Task: estimate the DFT-r2SCAN result for Hf2CoN2 [I4/mmm, no. 139].
Answer: density 12.64 g/cm³, energy above competing phases -21 meV/atom, cohesive energy 6.96 eV/atom and states at Fermi level 0.18 per eV per atom